[GGA-PBEsol] (1 0 0)-oriented Ti2SiGe surface (space group C2/m, monoclinic), 4.4 Å slab: density of states within about 0.2 eV of the Fermi level = 0.524 states/eV per atom
[GGA-PBEsol] Ru3Mn (space group P63/mmc, hexagonal), neutral Mn vacancy (VMn), Mn-rich limit, 24-atom supercell: formation energy = 2.9 eV
[PBE+D3(BJ)] NbWS3Te (space group P3m1, trigonal), Fe substituting for Nb (FeNb), site fraction 1/4 (remark: doubtful): lattice constant a = 3.252 Å, lattice constant c = 12.51 Å, mean distance from the doped site to its 3 nearest neighbours = 2.312 Å, change in volume per atom = -0.494 %
[r²SCAN] (1 1 0)-oriented CuAuTi2 surface (space group P4mm, tetragonal), 9.0 Å slab: work function = 4.5 eV
[GGA-PBEsol] (10-10)-oriented trigonal dilithium hexafluorozirconate surface, 4.3 Å slab: ionization potential = 8.7 eV
[SevenNet-0 (machine-learned potential)] InScS3 (space group P63/mmc), neutral S vacancy (4-fold site), 30-atom cell, from the pure elements: formation energy = 0.8 eV
[GGA-PBEsol] La4Li4Si5Ge (space group Cm, monoclinic): formation energy = -0.7 eV/atom
[r²SCAN] Na14Mn2O9 (space group P-3), P substituting for O (site 3 of 3), 1 in 9 (remark: doubtful: it includes the strain energy of another functional's geometry): substitution energy = 4.6 eV
[PBE0+D3(BJ)] CsCaCl3 (space group Cmmm), under -1.5% of biaxial strain in the (110) plane (on the ordered crystal's own axes): calculated widest gap near the Fermi level = 7.435 eV, calculated gap between filled and empty levels = 7.435 eV
[r2SCAN+rVV10] β-H2NiO2, neutral H vacancy (VH), supercell of 45 atoms: net spin moment of the cell = 17 μB, largest spin moment on one atom = 1.678 μB
[GGA-PBEsol] Si3C5 (space group P-43m, cubic) (remark: doubtful): energy of mixing from C and Si in the Fd-3m structure = 171.9 meV/atom
[LDA] (1 0 0)-oriented NiPtGeSi surface (space group Pmn21, orthorhombic), 5.3 Å slab (remark: doubtful: it includes the strain energy of another functional's geometry): surface energy = 1.9 J/m2